Crystal  Symmetry  System  Method  Remark  Defect formation energy [eV]
NbWGeSi$_3$  Pm, monoclinic  neutral Nb vacancy defect (next to 2 Ge and 8 Si), pure-element reservoirs, 24-atom supercell  PET-OMat-S (machine-learned potential)  -  3.76
half-Heusler TiPtSn  F$\bar{4}$3m, cubic  neutral interstitial O atom, pure-element reservoirs, 24-atom supercell  r²SCAN  -  -0.48
Heusler Ni$_2$MnSi  -  neutral Si vacancy defect, pure-element reservoirs, 32-atom supercell  SCAN  doubtful: it includes the strain energy of another functional's geometry  2.74
NbWS3Te  P3m1  neutral Te vacancy, under +0.8% of biaxial strain in the (0001) plane (on the ordered crystal's own axes), 24-atom cell, from the pure elements  rev-vdW-DF2  -  2.09
rock-salt ScN  Fm-3m  neutral Sc vacancy, 54-atom cell, Sc-rich  GGA-PBE  -  9.09
magnesium tin oxide (MgSn$_3$O$_4$)  Pmm2, orthorhombic  neutral Mg-on-Sn antisite defect (site 2 of 2), pure-element reservoirs, 32-atom supercell  r2SCAN+D3(BJ)  -  -2.17
niobium tungsten iridium oxide (NbWIr$_2$O$_8$)  Cmmm, orthorhombic  neutral Ir vacancy defect, pure-element reservoirs, 24-atom supercell  r²SCAN  doubtful: it includes the strain energy of another functional's geometry  0.04
zinc-blende GaSb  F-43m  neutral Ga vacancy, 32-atom cell, Ga-rich  GGA-PBE  -  2.19
intermetallic Zr$_2$Ga  I4/mcm, tetragonal  neutral Zr vacancy defect, Zr-rich case, periodic cell with 24 atoms  r²SCAN  doubtful: it includes the strain energy of another functional's geometry  3.73
ordered W$_{0.75}$Mo$_{0.25}$Ge$_{0.25}$Si$_{1.75}$  I4mm, tetragonal  neutral Si vacancy defect (next to 1 Ge, 4 Si and 5 W), pure-element reservoirs, 24-atom supercell  PET-MAD-S 1.6 (machine-learned potential)  -  1.80
intermetallic TiTaMo$_4$  Amm2, orthorhombic  neutral Mo-on-Ta antisite defect, pure-element reservoirs, 36-atom supercell  PET-MAD-S 1.6 (machine-learned potential)  -  0.14
Ge$_2$N$_2$O  Cm, monoclinic  neutral N vacancy defect, pure-element reservoirs, 30-atom supercell  MACE-MPA-0 (machine-learned potential)  -  1.80
intermetallic RuIrCo  P3m1, trigonal  neutral Ru-on-Co antisite defect, pure-element reservoirs, 27-atom supercell  r²SCAN  doubtful: it includes the strain energy of another functional's geometry  0.36
indium gallium nitride (InGa$_5$N$_6$)  P1, triclinic  neutral Ga vacancy defect (site 4 of 5), pure-element reservoirs, 24-atom supercell  MACE-MPA-0 (machine-learned potential)  -  6.73
Ti$_3$NbCN$_3$  R3m, rhombohedral  neutral Ti vacancy defect (site 1 of 3), pure-element reservoirs, 32-atom supercell  MACE-MPA-0 (machine-learned potential)  -  3.34
MnAs$_2$O$_6$  P$\bar{3}$1m, trigonal  neutral Mn interstitial, pure-element reservoirs, 27-atom supercell  GGA-PBE  doubtful  2.03
ZrTiGe2  Pmma  neutral Ti vacancy, 32-atom cell, from the pure elements  GGA-PBE  doubtful: it includes the strain energy of another functional's geometry  1.53
magnesium nickel titanium oxide (MgNiTi$_2$O$_6$)  R3, rhombohedral  neutral Mg-on-Ti antisite defect (site 1 of 2), pure-element reservoirs, 40-atom supercell  GGA-PBEsol  doubtful: the run may have ended in a false, metastable or unconverged electronic or spin state  4.28
Nb6AlIn  Pm-3  neutral Al vacancy, 32-atom cell, from the pure elements  GGA-PBE  doubtful: it includes the strain energy of another functional's geometry  4.02
chalcopyrite CuInSe2  I-42d  neutral Cu-on-In antisite, 32-atom cell, from the pure elements  AM05  -  1.54
wurtzite BP  -  neutral interstitial Cu atom, P-rich case, periodic cell with 36 atoms  SevenNet-l3i5 (machine-learned potential)  -  2.23
TiTaCN  R3m  neutral N vacancy, 28-atom cell, from the pure elements  PET-OMat-S (machine-learned potential)  -  1.81
hexagonal ZnTe  P6$_3$mc, hexagonal  neutral Zn vacancy defect, (0001) biaxial strain ε = +1%, 36-atom cell, Zn-rich limit  PBE+D3(BJ)  doubtful: it includes the strain energy of another functional's geometry  2.48
gallium phosphide (GaP)  R$\bar{3}$m, rhombohedral  neutral Ga vacancy defect, Ga-rich case, periodic cell with 28 atoms  GGA-PBEsol  -  2.89